Simulation summary

With HSE06, we obtain for Cu₂HgS₂SeSiTe (space group Cm) a V/N of 22.5 Å³ per atom.
Calculations on AlNaSe₄Zn₂ (space group I-42m) with PBEsol yield a formation energy of -0.78 eV/atom.
With HISS, we obtain for La₂Ni₃Pt (space group R-3m) a V/N of 17.3 Å³ per atom.
Calculations on delafossite InAgO2 (space group R-3m) (+1.12% shear strain between [1-100] and [11-20]) with SCAN (remark: doubtful) yield a reciprocal of the direction-averaged inverse hole effective mass of 1.099 m_0.
With HSE06+D3, we obtain for C₈H₁₀Se₄ (space group P2₁) a calculated VBM–CBM gap of 2.38 eV.
Calculations on Ga3Se4 (space group R-3m) with rev-vdW-DF2 yield a formation energy of -0.46 eV/atom.
With MACE-MPA-0 (machine-learned potential), we obtain for FeGaIn (space group Pmmm) a Hill shear modulus of 51.64 GPa, a Young's modulus (Voigt–Reuss–Hill average) of 128.8 GPa, a Poisson's ratio νH in the Hill approximation of 0.247, a longitudinal sound velocity vl (polycrystalline) of 4.501 km/s, a transverse sound velocity vt of the polycrystalline aggregate of 2.609 km/s and an elastic-constant Debye temperature TD of 331.8 K.
Calculations on Mn₃Si₂ (space group R-3m) with r2SCAN (remark: doubtful: it includes the strain energy of another functional's geometry) yield a formation energy of -0.08 eV/atom.